Calculated properties

ThNiIn [P-62m], (10-10) surface, 18.8 Å film; MACE-MPA-0 (machine-learned potential); E_surf 1.20 J/m2
BN (boron nitride) [F-43m], (1 1 0) surface, 7.7 Å thick layer; PET-OMat-S (machine-learned potential); E_surf 2.80 J/m2
GaCsS2-mC16, (0 0 1) surface, 13.8 Å thick layer; PBE; E_surf 0.36 J/m2
Pt2Mo-type VNi2 [Immm], (010) surface, 3.5 Å film; PBEsol; E_surf 3.23 J/m2
m-hafnium dioxide, (0 0 1) surface, 7.8 Å thick layer; SevenNet-0 (machine-learned potential); E_surf 1.29 J/m2
HgTaS2 [R-3m], (11-20) surface, 9.9 Å thick layer; PET-MAD-S 1.6 (machine-learned potential); E_surf 0.50 J/m2
CuAl [Pmmn], (0 0 1) surface, 20.7 Å thick layer; PBE; E_surf 1.27 J/m2
RuY3 [Pnma], (1 0 0) surface, 7.2 Å thick layer; r2SCAN+rVV10 (remark: doubtful: it includes the strain energy of another functional's geometry); E_surf 1.19 J/m2
NaCl-type gallium mononitride, (0 0 1) surface, 8.5 Å thick layer; revPBE+D3(BJ); E_surf 1.60 J/m2
MnP-type nickel monosilicide, (1 0 0) surface, 5.1 Å thick layer; PET-OMat-S (machine-learned potential); E_surf 1.96 J/m2
hexagonal La2O3 [P-3m1], (11-20) surface, 9.8 Å film; LDA (remark: doubtful: it includes the strain energy of another functional's geometry); E_surf 1.25 J/m2
NbTiGe2 [Cmmm], (0 1 0) surface, 9.4 Å thick layer; PBEsol; E_surf 1.24 J/m2
SnGeO4 [P-42_1m], (0 0 1) surface, 18.3 Å thick layer; RPBE+D3 (remark: doubtful: it includes the strain energy of another functional's geometry); E_surf 2.14 J/m2
A-type lutetium(III) oxide, (0001) surface, 5.7 Å thick layer; PBEsol; E_surf 0.87 J/m2
insizwaite (platinum dibismuthide), (0 0 1) surface, 10.1 Å thick layer; r2SCAN (remark: doubtful: it includes the strain energy of another functional's geometry); E_surf 0.59 J/m2
Cd2P3I [C2/c], (0 0 1) surface, 14.7 Å thick layer; PBEsol; E_surf 0.74 J/m2